Computed values

compound	space group	theory	remark	result	experiment
Ga6As2PSb3	P31m, No. 157	SevenNet-l3i5 (machine-learned potential)	-	shear modulus (Hill average) 23.85 GPa; Young's modulus (Hill average) 61.42 GPa; elastic constant C11 80.01 GPa; elastic constant C12 32.73 GPa; elastic constant C13 29.26 GPa; elastic constant C33 91.63 GPa	-
GeCO4	F-43m	SevenNet-l3i5+D3(BJ) (machine-learned potential)	-	shear modulus (Hill average) 22.08 GPa; Young's modulus (Hill average) 63.35 GPa; elastic constant C11 179.4 GPa; elastic constant C12 153.5 GPa; elastic constant C44 31.57 GPa; Poisson's ratio (Hill average) 0.435	-
HfSi2Ge3	I-4m2, No. 119	MACE-MPA-0 (machine-learned potential)	doubtful: it relaxed to a cell whose proportions differ from the given one's by over 8%	shear modulus (Hill average) 9.99 GPa; Young's modulus (Hill average) 28.41 GPa; elastic constant C11 82.12 GPa; elastic constant C12 33.85 GPa; elastic constant C13 58.15 GPa; elastic constant C33 111.3 GPa	-
MoW2NbC4	Pmm2, No. 25	MACE-MPA-0 (machine-learned potential)	-	shear modulus (Hill average) 172.8 GPa; Young's modulus (Hill average) 454.4 GPa; Poisson's ratio (Hill average) 0.315; longitudinal speed of sound in a polycrystal 7.356 km/s; transverse speed of sound in a polycrystal 3.825 km/s; elastic Debye temperature 579.7 K	-
Ga2AlSbAs2	I-4m2, No. 119	PET-MAD-S 1.6 (machine-learned potential)	-	shear modulus (Hill average) 37.46 GPa; Young's modulus (Hill average) 93.54 GPa; elastic constant C11 118.1 GPa; elastic constant C12 23.42 GPa; elastic constant C13 44.81 GPa; elastic constant C33 95.28 GPa	-
Pd4In5Ga3	P-43m, No. 215	MACE-MPA-0 (machine-learned potential)	-	shear modulus (Hill average) 16.58 GPa; Young's modulus (Hill average) 46.15 GPa; elastic constant C11 89.61 GPa; elastic constant C12 61.53 GPa; elastic constant C44 18.54 GPa; Poisson's ratio (Hill average) 0.392	-
InGaSb2	P3m1, No. 156	PBE	doubtful	shear modulus (Hill average) 22.57 GPa; Young's modulus (Hill average) 56.90 GPa; elastic constant C11 71.44 GPa; elastic constant C12 26.34 GPa; elastic constant C13 18.54 GPa; elastic constant C33 87.19 GPa	-
marcasite FeS2	Pnnm	PET-MAD-S 1.6 (machine-learned potential)	-	shear modulus (Hill average) 126.3 GPa; Young's modulus (Hill average) 296.1 GPa; Poisson's ratio (Hill average) 0.172; longitudinal speed of sound in a polycrystal 8.042 km/s; transverse speed of sound in a polycrystal 5.061 km/s; elastic Debye temperature 697.2 K	FeS2 (Pa-3): Debye temperature = 645 K (from Debye-type fit to thermal expansion); FeS2 (pyrite, Pa-3): shear modulus = 125.8 GPa (isotropic mean value for mineral), Young's modulus = 286.8 GPa (298 K, average value), Poisson's ratio = 0.137, longitudinal speed of sound = 7910 m/s, transverse speed of sound = 5.45 km/s
Pb3Si2C	I-4m2, No. 119	SevenNet-l3i5 (machine-learned potential)	-	shear modulus (Hill average) 17.17 GPa; Young's modulus (Hill average) 47.17 GPa; elastic constant C11 85.84 GPa; elastic constant C12 46.74 GPa; elastic constant C13 51.94 GPa; elastic constant C33 85.21 GPa	-
Zn2HgS2Te	P3m1, No. 156	PET-OMAD-S (machine-learned potential)	-	shear modulus (Hill average) 18.39 GPa; Young's modulus (Hill average) 49.67 GPa; elastic constant C11 76.78 GPa; elastic constant C12 37.37 GPa; elastic constant C13 40.88 GPa; elastic constant C33 116.7 GPa	-
ZnSiN2	R3m, No. 160	PET-OMat-S (machine-learned potential)	-	shear modulus (Hill average) 91.64 GPa; Young's modulus (Hill average) 231.1 GPa; elastic constant C11 304.6 GPa; elastic constant C12 100.5 GPa; elastic constant C13 75.70 GPa; elastic constant C33 335.9 GPa	-
hexagonal diamond Sn	P6_3/mmc, No. 194	r2SCAN	-	shear modulus (Hill average) 25.40 GPa; Young's modulus (Hill average) 63.69 GPa; elastic constant C11 80.22 GPa; elastic constant C12 28.16 GPa; elastic constant C13 19.42 GPa; elastic constant C33 93.91 GPa	Sn (I41/amd): Young's modulus = 44.3 GPa (298 K); Sn (β (tetragonal), I41/amd): shear modulus = 20.6 GPa
RuSe2	Pnnm, No. 58	PBEsol	-	shear modulus (Hill average) 88.28 GPa; Young's modulus (Hill average) 221.3 GPa	-
In3PAs2	I-4m2, No. 119	MACE-MPA-0 (machine-learned potential)	-	shear modulus (Hill average) 23.10 GPa; Young's modulus (Hill average) 61.18 GPa; elastic constant C11 95.31 GPa; elastic constant C12 29.97 GPa; elastic constant C13 48.96 GPa; elastic constant C33 75.76 GPa	-
RuIrGa2	P4/mmm, No. 123	PET-OMat-S (machine-learned potential)	-	shear modulus (Hill average) 86.98 GPa; Young's modulus (Hill average) 228.7 GPa; elastic constant C11 338.5 GPa; elastic constant C12 141.2 GPa; elastic constant C13 140.3 GPa; elastic constant C33 333.1 GPa	-
LiBiCr4O8	I-4m2, No. 119	SevenNet-l3i5 (machine-learned potential)	doubtful	shear modulus (Hill average) 30.67 GPa; Young's modulus (Hill average) 85.26 GPa; Poisson's ratio (Hill average) 0.390; longitudinal speed of sound in a polycrystal 5.546 km/s; transverse speed of sound in a polycrystal 2.357 km/s; elastic Debye temperature 347.9 K	-
AlN	F-43m	PBE+D3(BJ)	-	shear modulus (Hill average) 118.8 GPa; Young's modulus (Hill average) 296.1 GPa; elastic constant C11 279.8 GPa; elastic constant C12 152.7 GPa; elastic constant C44 180.2 GPa	AlN (P63mc): shear modulus = 131 GPa, Young's modulus = 308 GPa (ceramic, 298 K, dense)
SnSi3O8	C2, No. 5	SevenNet-0 (machine-learned potential)	-	shear modulus (Hill average) 24.57 GPa; Young's modulus (Hill average) 43.52 GPa	-
BaAu2Se4	I41/a	MACE-MPA-0 (machine-learned potential)	doubtful: it relaxed to a cell whose proportions differ from the given one's by over 8%	shear modulus (Hill average) 7.25 GPa; Young's modulus (Hill average) 20.41 GPa; elastic constant C11 41.72 GPa; elastic constant C12 26.67 GPa; elastic constant C13 37.72 GPa; elastic constant C33 74.13 GPa	-
WGa4	Immm, No. 71	PET-OMat-S (machine-learned potential)	-	shear modulus (Hill average) 39.84 GPa; Young's modulus (Hill average) 106.5 GPa	-
Bi2Sb2Se3Te3	Cm, No. 8	PET-MAD-S 1.6+D3(BJ) (machine-learned potential)	-	shear modulus (Hill average) 17.90 GPa; Young's modulus (Hill average) 45.47 GPa	-
InGaPSb	Pmm2, No. 25	PBEsol	-	shear modulus (Hill average) 30.10 GPa; Young's modulus (Hill average) 76.90 GPa; Poisson's ratio (Hill average) 0.277; Vickers hardness (empirical estimate) 4.546 GPa; longitudinal speed of sound in a polycrystal 4.327 km/s; transverse speed of sound in a polycrystal 2.402 km/s	-
Sr2CaGa3Sn3H3	R3, No. 146	PET-OMat-S+D3(BJ) (machine-learned potential)	-	shear modulus (Hill average) 31.52 GPa; Young's modulus (Hill average) 76.82 GPa; elastic constant C11 108.5 GPa; elastic constant C12 30.13 GPa; elastic constant C13 25.13 GPa; elastic constant C33 54.97 GPa	-
ScGaAlN3	Imm2, No. 44	PET-MAD-S 1.6 (machine-learned potential)	-	shear modulus (Hill average) 145.8 GPa; Young's modulus (Hill average) 361.4 GPa; Poisson's ratio (Hill average) 0.239; longitudinal speed of sound in a polycrystal 8.999 km/s; transverse speed of sound in a polycrystal 5.269 km/s; elastic Debye temperature 816.2 K	-
VNiSb	F-43m	SevenNet-l3i5 (machine-learned potential)	-	shear modulus (Hill average) 42.37 GPa; Young's modulus (Hill average) 114.2 GPa; elastic constant C11 199.4 GPa; elastic constant C12 86.83 GPa; elastic constant C44 34.99 GPa; Poisson's ratio (Hill average) 0.347	-
HgGa2S4	P1	SevenNet-l3i5 (machine-learned potential)	-	shear modulus (Hill average) 19.21 GPa; Young's modulus (Hill average) 49.24 GPa; highest zone-centre vibration of the computed cell 364.2 cm⁻¹; energy relative to the I-4 order 36.83 meV/atom	-
MoSiC2	P-4m2, No. 115	MACE-MPA-0 (machine-learned potential)	-	shear modulus (Hill average) 68.87 GPa; Young's modulus (Hill average) 179.7 GPa; elastic constant C11 282.9 GPa; elastic constant C12 45.44 GPa; elastic constant C13 111.6 GPa; elastic constant C33 290.9 GPa	-
CdZnSe2	P3m1, No. 156	MACE-MPA-0 (machine-learned potential)	-	shear modulus (Hill average) 18.03 GPa; Young's modulus (Hill average) 47.98 GPa; energy relative to the P-4m2 structure 12.07 meV/atom	-
TaNbCN	P4/mmm	PET-MAD-S 1.6 (machine-learned potential)	-	shear modulus (Hill average) 117.4 GPa; Young's modulus (Hill average) 304.1 GPa; elastic constant C11 384.9 GPa; elastic constant C12 267.2 GPa; elastic constant C13 83.48 GPa; elastic constant C33 590.1 GPa	-
Li2Mg2CO	R3m	PBEsol	-	shear modulus (Hill average) 50.89 GPa; Young's modulus (Hill average) 125.3 GPa; elastic constant C11 151.3 GPa; elastic constant C12 47.01 GPa; elastic constant C13 46.20 GPa; elastic constant C33 121.4 GPa	-
FeB-type ZrSi	-	SevenNet-l3i5 (machine-learned potential)	-	shear modulus (Hill average) 68.89 GPa; Young's modulus (Hill average) 176.5 GPa; Poisson's ratio (Hill average) 0.281; longitudinal speed of sound in a polycrystal 6.389 km/s; transverse speed of sound in a polycrystal 3.525 km/s; elastic Debye temperature 447.3 K	-
Al2AsSb	R3m, No. 160	PET-OMAD-S (machine-learned potential)	-	shear modulus (Hill average) 31.27 GPa; Young's modulus (Hill average) 79.23 GPa; elastic constant C11 102.3 GPa; elastic constant C12 33.63 GPa; elastic constant C13 31.58 GPa; elastic constant C33 112.2 GPa	-